GGA-PBEsol gives the band of the O-H stretch of weakly hydrogen-bonded OH bonded to Si (one mode per cell) at the reacting site before the step O-H* + O-Ru(C5H5)* → (O)2Ru* + CpH (earlier: RuCp2 binds at O-H and loses Cp as CpH) on amorphous SiO2 with 4.1 OH per nm² (1.5 nm² cell) (remark: not checked against measurements; one small patch, and a learned potential made the glass) an infrared intensity (per cell, field normal to the surface) of 0.0 km/mol.